Computed values

Within harmonic transition-state theory on optB88-vdW//rev-vdW-DF2, the reaction Ru(cymene)(tmm)* → Ru(cyclo[C(C(CH3)2)CHCHC(CH3)CHCH])(tmm)* + H* on Ru(0001) precovered with 7.5 O per nm² (1.59 nm² cell, cymene: p-cymene, tmm: trimethylenemethane) (remark: the same calculation in rev-vdW-DF2 missed its lab check on clean surfaces' barriers; the barrier may be too high, as the path starts above the reactants' lowest state; any barrier to entering the layer is left out; may be too fast, as any rise to the separated fragments isn't counted) is found to have a log10 of the reaction probability per collision from the gas (300 °C, if the layer doesn't block it) of -2.0.
Within harmonic transition-state theory on rev-vdW-DF2, the reaction Rh(EtCp)(cod)* → Rh(cyclo[C(CHCH3)CHCHCHCH])(cod)* + H* on Rh(111) precovered with 5.7 CO per nm² (1.57 nm² cell, cod: 1,5-cyclooctadiene) (remark: this method missed its lab check on clean surfaces' barriers; any barrier to entering the layer is left out; may be too fast, as any rise to the separated fragments isn't counted) is found to have a log10 of the reaction probability per collision from the gas (300 °C, if the layer doesn't block it) of 0.0.
the surface step chd* → cyclo[CH2CHCHCHCHCH]* + H* on the Mo(110) surface carrying 3.6 preadsorbed PF3 per nm² (1.12 nm² cell, chd: 1,3-cyclohexadiene) was studied in harmonic transition-state theory on rev-vdW-DF2 (remark: this method missed its lab check on clean surfaces' barriers; any barrier to entering the layer is left out; may be too fast, as any rise to the separated fragments isn't counted), where its log10 of the reaction probability per collision from the gas (300 °C, if the layer doesn't block it) equals 0.0.
Within harmonic transition-state theory on r2SCAN+rVV10//rev-vdW-DF2, the bond scission step SiH3CH3* → SiH2CH3* + H* on the Ni/Si-terminated (111) facet of NiSi at an initial coverage of 6.9 Cl* per nm² (1.16 nm² surface supercell) (remark: the same calculation in rev-vdW-DF2 missed its lab check on clean surfaces' barriers; the saddle has no imaginary mode on a rigid slab; the surface itself rearranges; any barrier to entering the layer is left out) is found to have a log10 of the reaction probability per collision from the gas (300 °C, if the layer doesn't block it) of -0.9.
the reaction MoO2Br2* → MoOBr2* + O* on Si-terminated Mo3Si(110) precovered with 7.4 Br per nm² (1.35 nm² cell) was studied in harmonic transition-state theory on r2SCAN+rVV10//rev-vdW-DF2 (remark: the same calculation in rev-vdW-DF2 missed its lab check on clean surfaces' barriers; the layer rearranges into a higher form than its reference, and a lower one may exist; any barrier to entering the layer is left out; no saddle, and the path may rise further; may be too fast, as any rise to the separated fragments isn't counted), where its log10 of the reaction probability per collision from the gas (300 °C, if the layer doesn't block it) equals -7.1.
the reaction CH4* → CH3* + H* on Al-terminated γ-TiAl(110) precovered with 10.2 CH3 per nm² (1.37 nm² cell) was studied in harmonic transition-state theory on RPBE//rev-vdW-DF2 (remark: the layer has a lower arrangement that the search missed; the surface itself rearranges; counts from the reactant's rearranged layer; may include a further rebuilding of the surface), where its log10 of the reaction probability per collision from the gas (300 °C, if the layer doesn't block it) equals -28.9.
Within harmonic transition-state theory on r2SCAN+rVV10//rev-vdW-DF2, the decomposition of surface-bound RhF6 to surface-bound RhF5 and F on Si-terminated MnP-type RhSi(011) (b < a < c) bearing a Rh precoverage of 20.2 per nm² (1.58 nm² surface supercell) (remark: the same calculation in rev-vdW-DF2 missed its lab check on clean surfaces' barriers; may be too fast, as any rise to the separated fragments isn't counted) is found to have a log10 of the reaction probability per collision from the gas (300 °C) of 0.0.
Within harmonic transition-state theory on RPBE//rev-vdW-DF2, the reaction Ti(N(CH3)2)2Cl2* → Ti(CH3NCH2)(N(CH3)2)Cl2* + H* on Si-terminated C54-TiSi2(111) precovered with 7.3 CH3 per nm² (1.36 nm² surface supercell) (remark: the layer has a lower arrangement that the search missed; the surface itself rearranges; counts from the reactant's rearranged layer; may include a further rebuilding of the surface; may be too fast, as any rise to the separated fragments isn't counted) is found to have a log10 of the reaction probability per collision from the gas (300 °C, if the layer doesn't block it) of -26.7.
the reaction Ru(EtCp)2* → Ru(cyclo[C(CH2CH2)CHCHCHCH])(EtCp)* + H* on Al/Ru-terminated RuAl(110) was studied in harmonic transition-state theory on RPBE//rev-vdW-DF2, where its log10 of the reaction probability per collision from the gas (300 °C) equals -17.6.
the reaction Ir(MeCp)(cod)* → Ir(cyclo[CCH2CH2CHCHCH2CH2CH])(MeCp)* + H* on Ir(111) precovered with 3.7 N per nm² (1.61 nm² cell, cod: 1,5-cyclooctadiene) was studied in harmonic transition-state theory on RPBE//rev-vdW-DF2 (remark: any barrier to entering the layer is left out), where its log10 of the reaction probability per collision from the gas (300 °C, if the layer doesn't block it) equals -15.6.
the reaction Co(Me-amd)2* → Co(CH3NC(CH2)NCH3)(Me-amd)* + H* on Si-terminated CoSi2(111) precovered with 2.0 Me-amd per nm² (1.49 nm² cell, Me-amd: N,N'-dimethylacetamidinate) was studied in harmonic transition-state theory on RPBE//rev-vdW-DF2 (remark: the layer rearranges into a higher form than its reference, and a lower one may exist; may be too fast, as any rise to the separated fragments isn't counted), where its log10 of the reaction probability per collision from the gas (300 °C, if the layer doesn't block it) equals -30.3.
the reaction SiH3CH3* → SiH2CH3* + H* on Si-terminated PtSi(011) (axes b < a < c) precovered with 4.4 PF3 per nm² (1.58 nm² surface supercell) was studied in harmonic transition-state theory on r2SCAN+rVV10//rev-vdW-DF2 (remark: the same calculation in rev-vdW-DF2 missed its lab check on clean surfaces' barriers; the layer has a lower arrangement that the search missed; counts from the reactant's rearranged layer; the search may have missed a lower arrangement of the layer; any barrier to entering the layer is left out), where its log10 of the reaction probability per collision from the gas (300 °C, if the layer doesn't block it) equals -5.2.